r²SCAN gives the (101) surface plane of Tl2WBr6 (thallium tungsten bromide) [#87] (17.6 Å thick layer) a γ_surf of 0.08 J/m².
rVV10 gives a 2D sheet of CrSeI [#11] (thickness 1 layer) a valence band maximum below the vacuum level of 5.36 eV.
revTPSS gives the (11-20) surface of Na4HgP2 [R-3m] (5.0 Å film) (remark: doubtful: it includes the strain energy of another functional's geometry) a γ_surf of 0.35 J/m².
HSE06 gives a neutral carbon self-interstitial (C_i) in YRu2GeC [#63] (30-atom supercell) a density of states within about 0.4 eV of the Fermi energy of 0.353 states/eV per atom.
r²SCAN gives chlorine substituting for carbon (Cl_C) in Mo4InGeC2 [#187] (site fraction 1/8) a density of states within about 0.4 eV of the Fermi energy of 0.526 states/eV per atom.
sX-LDA predicts that AgCuAl2S4 (silver copper aluminum sulfide) [#121] has a computed smallest direct gap of 2.433 eV.
HSE06+D3 predicts that platinum substituting for silicon (Pt_Si) in orthorhombic SiS2 (site fraction 1/16) has a computed maximum bandgap in the neighbourhood of the Fermi energy of 1.927 eV and a computed electronic gap between occupied and empty levels of 1.927 eV.
r²SCAN+rVV10 gives Ca3SnGe5P6 [#8] an E_f of -0.51 eV per atom.